First-principles data

CoRh5Ir2 intermetallic (I4/mmm, no. 139); r2SCAN; states at Fermi level with spin-orbit coupling 1.02 per eV per atom; cohesive energy with spin-orbit coupling 5.45 eV/atom